Calculated properties

When GaAs (space group F-43m) doped with Hf to 1.4×10²¹ cm⁻³ (6.25% substitution of Ga) (periodic array of neutral dopants, at the undoped r2SCAN lattice, no spin-orbit coupling) is calculated with TASK on r²SCAN geometries (remark: not checked against measurements; one dopant per cell can't show mixed charge states), the number of free carriers per dopant in the host's bands is 0.00.